Formula & System & Theory & Remark & Result \\
\hline
the reaction HCOOH* → COOH* + H* on Ir(111) precovered with 1.9 (EtCp) per nm² & 1.61 nm² cell & optB88-vdW//rev-vdW-DF2 & the same calculation in rev-vdW-DF2 missed its lab check on clean surfaces' barriers & activation barrier from the adsorbed reactant 0.61 eV; reverse activation barrier from the separately adsorbed products 1.19 eV \\
scission of surface-bound CH2C(C)C(C)CH2 into surface-bound CH2C(C)CC and CH2 on the Al/Ru termination of RuAl(110) & - & rev-vdW-DF2 & this method missed its lab check & activation barrier from the adsorbed reactant 1.36 eV \\
HI decomposition (HI* → H* + I*) over Cl-modified Rh(111) with 7.0 Cl adatoms per nm² & 1.01 nm² cell & RPBE//rev-vdW-DF2 & an adsorbed state may be short-lived; the reactant is unbound in this method, so this means little & activation barrier from the adsorbed reactant 0.25 eV \\
splitting of SiH3SiH* into SiH3* and SiH* on the (010) face of NiSi terminated by nickel and silicon (b the shortest axis, c the longest) & - & optB88-vdW//rev-vdW-DF2 & the same calculation in rev-vdW-DF2 missed its lab check; the saddle has no imaginary mode on a rigid slab; the saddle is mainly another motion than the bond's breaking & activation barrier from the adsorbed reactant 0.43 eV \\